First-principles data

With PW91, we obtain for H substituting for O (3-fold site) in MgZnGe2O6 in R3 (1 in 24) (remark: doubtful: it includes the strain energy of another functional's geometry) a substitution energy of 4.86 eV. Calculations on Ga at the Sn position (Ga_{Sn}) (next to 5 S and 1 Se) in SnSSe in P1, #1 (1 out of 8) with vdW-DF-cx (remark: doubtful: it includes the strain energy of another functional's geometry) yield a substitution energy of 0.65 eV. Calculations on Sn substituting for Sc in ScIn2AlO6 in R3 (1 in 4) with PBEsol yield a substitution energy of 5.86 eV. With PET-OMat-S (machine-learned potential), we obtain for In at the Sn position (In_{Sn}) in ordered Sn0.2Si0.8C in P3m1, #156 (1 out of 4) a substitution energy of 0.82 eV. Calculations on P at the S position (P_{S}) (site 2 of 2) in ordered MoSSe0.5Te0.5 in P3m1, #156 (1 out of 8) with vdW-DF-C09 (remark: doubtful: it includes the strain energy of another functional's geometry) yield a substitution energy of 1.60 eV. With PBEsol+D3, we obtain for Bi substituting for Se (site 2 of 2) in Al4TeSe2S in P3m1 (1 in 8) (remark: doubtful: it includes the strain energy of another functional's geometry) a substitution energy of 2.84 eV. With RPBE, we obtain for Al at the Si position (Al_{Si}) (site 2 of 3) in CSi7 in R3, #146 (1 out of 28) (remark: doubtful: it includes the strain energy of another functional's geometry) a substitution energy of 0.50 eV. With vdW-DF, we obtain for P at the S position (P_{S}) (site 1 of 2) in 4H-tin disulfide in P63mc, #186 (1 out of 16) (remark: doubtful: it includes the strain energy of another functional's geometry) a substitution energy of 2.29 eV. With PBEsol, we obtain for Sn at the Si position (Sn_{Si}) in 1H-CaAlSi (1 out of 8) (remark: doubtful: it includes the strain energy of another functional's geometry) a substitution energy of 0.27 eV. Calculations on Sb at the Te position (Sb_{Te}) (site 2 of 6) in ordered Hf0.5Zr0.5Se0.5Te1.5 in P3m1, #156 (1 out of 18) with PET-MAD-S 1.6 (machine-learned potential) (remark: doubtful: it includes the strain energy of another functional's geometry) yield a substitution energy of 1.58 eV. With SevenNet-0+D3(BJ) (machine-learned potential), we obtain for F at the O position (F_{O}) (3-fold site) in bismuth sodium titanate in C2/m, #12 (1 out of 18) a substitution energy of -0.27 eV. With vdW-DF-C09, we obtain for As at the S position (As_{S}) (next to 6 Mg) in Cd4Mg2S3Se3 in P-3m1, #164 (1 out of 9) (remark: doubtful: it includes the strain energy of another functional's geometry) a substitution energy of 3.20 eV.